DFT results

1. TaMo2 (I4/mmm): r2SCAN formation energy per atom -0.18 eV per atom
2. InAlO3 (Pm-3m), at 6 GPa: revPBE electronic DOS in a window of about ±0.2 eV centered on the Fermi energy 0.252 states/eV per atom
3. SbGaSe₂Te (#6), +4.5% uniaxial strain along [100], other dimensions held: PBE+D3(BJ) (remark: doubtful) E_strained − E_unstrained 0.692 meV per atom
4. WS2 (P63/mmc), +1.5% biaxial strain in the (0001) plane: HSE06 calculated energy band gap 1.40 eV [expt.: unstrained WS2 (2H, P63/mmc): band gap 1.4 eV (bulk, indirect)]
5. CaMn₃V₄O₁₂ (#204): PBE V/N 10.3 A^3/atom
6. HfSnS2Se2 (P3m1): GW (G0W0 from LDA) calculated lowest direct bandgap 1.787 eV
7. CdTi₂GeO₆ (#146): PBE calculated energy band gap 1.34 eV
8. Na₃Zr₃In₂C₂ (#115): PBEsol electronic DOS in a window of about ±0.2 eV centered on the Fermi energy 0.563 states/eV per atom